DFT results

[r2SCAN+rVV10] freestanding HfO₂ membrane with (100) faces and 6 cation layers, derived from the polar oIII polymorph (Pca2_1), polar c axis, -3% in-plane biaxial strain, unpassivated (remark: not checked against measurements): effective coordination number in cation layer 1 from the surface, averaged over both faces = 4.9, effective coordination number in cation layer 2 from the surface, averaged over both faces = 6.4, effective coordination number in cation layer 3 from the surface, averaged over both faces = 6.7